DFT results

LDA run on Sn3PtS8 in R-3m, rhombohedral finished: computed bandgap energy = 0.80 eV
GW (G0W0@PBE) run on InGaAlAs3 in P3m1, trigonal finished: computed bandgap energy = 0.63 eV
HSE06 run on ordered In0.5Al0.5N in P3m1, trigonal, ordered P3m1 structure with 50% unlike-atom pairs finished: computed bandgap energy = 1.97 eV [experiment: In0.5Al0.5N (alloy, wurtzite, P63mc): optical gap = 2.56 eV (film, sputtered on sapphire, degenerate n-type 10^20-10^21 cm-3, Burstein-Moss shifted)]
optB88-vdW run on HfSnS4 in P-3m1, trigonal finished: computed bandgap energy = 0.96 eV
PBE run on ScInSiGeO7 in P1, -2.4% biaxial strain in the (001) plane finished: computed bandgap energy = 3.46 eV
LDA run on AlSc5GaN7 in Cm finished: computed bandgap energy = 0.31 eV
PBEsol run on PdPtSbBi in P3m1 finished: computed bandgap energy = 0.00 eV
WC run on T′-phase Sm2CuO4 finished: computed bandgap energy = 0.00 eV [experiment: optical gap = 1.2 eV]
SCAN run on GeZrSnS6 in P3m1, trigonal, lattice fixed to that of HfZrSnS6 finished: computed bandgap energy = 0.00 eV
HSE06@PBE run on PtZrS4, 2D sheet finished: computed bandgap energy = 1.95 eV
GFN1-xTB (tight binding) run on SiC in P3m1, +1.5% biaxial strain in the (10-10) plane finished: computed bandgap energy = 2.11 eV [experiment: unstrained SiC (6H, P63mc): band gap = 3.03 eV]
PBEsol0 run on ordered Sn0.5Ge0.25Si0.25 in R3m, rhombohedral, pressure: 1 GPa finished: computed bandgap energy = 1.14 eV
HSE06 run on ordered Hf0.25Zr0.5Ti0.25O2 in I-4, tetragonal finished: computed bandgap energy = 5.07 eV
HSE06@PBE run on ordered In0.25Ga0.5Al0.25As in Cm, monoclinic finished: computed bandgap energy = 0.89 eV
HSE06@PBE run on ordered Cd0.75Zn0.25S in P3m1, trigonal, lattice fixed to that of Cd3ZnSe4 finished: computed bandgap energy = 1.69 eV
PBEsol run on ordered Zr0.5Hf0.5O2 in P-4m2, tetragonal, lattice fixed to that of ZrTiO4 finished: computed bandgap energy = 4.30 eV